Simulation summary

## Ti2PdAl3 (space group P63/mmc)
r2SCAN results
Ti 3d contribution to N(E_F) in states per eV per Ti atom: 1.03
Pd 4d contribution to N(E_F) in states per eV per Pd atom: 0.22
Al 3p contribution to N(E_F) in states per eV per Al atom: 0.14

## Ta2RhPt6 (space group C2/m)
r2SCAN results
Ta 5d contribution to N(E_F) in states per eV per Ta atom: 0.35
Rh 4d contribution to N(E_F) in states per eV per Rh atom: 0.62
Pt 5d contribution to N(E_F) in states per eV per Pt atom: 0.39

## Sc3PtO (space group Cmcm)
r2SCAN results
Sc 3d contribution to N(E_F) in states per eV per Sc atom: 0.96
Pt 5d contribution to N(E_F) in states per eV per Pt atom: 0.17
O 2p contribution to N(E_F) in states per eV per O atom: 0.024

## La2MnRh3Ge4 (space group P-4m2)
r2SCAN results
La 5d contribution to N(E_F) in states per eV per La atom: 0.67
La 4f contribution to N(E_F) in states per eV per La atom: 0.089
Mn 3d contribution to N(E_F) in states per eV per Mn atom: 0.51
Rh 4d contribution to N(E_F) in states per eV per Rh atom: 0.58
Ge 4s contribution to N(E_F) in states per eV per Ge atom: 0.030
Ge 4p contribution to N(E_F) in states per eV per Ge atom: 0.44